crystal, case, functional, remark, reaction energy (from the separated reactants to the separated products) [eV], "reaction energy (from the separated reactants to the adsorbed products, before desorption) [eV]", desorption energy of the gaseous product [eV]
"hydroxylated monoclinic HfO2(-111), with 2.3 terminal OH, 2.3 bridging OH and 2.3 H2O per nm²", "reaction O-H* + InMe3 → O-InMe2* + CH4 (first ligand exchange), 1.31 nm² cell", rev-vdW-DF2//r²SCAN+rVV10, not checked against measurements, -1.97, -2.13, 0.16